First-principles data

With r2SCAN+D3(BJ), we obtain for the (100) surface of ScAl2Si in I-4m2 (5.8 Å film) an electron work function of 3.81 eV.

With r2SCAN+D3(BJ)+SOC, we obtain for the SrPtGe (001) surface in P213 (thickness t = 13.2 Å) an electron work function of 3.33 eV.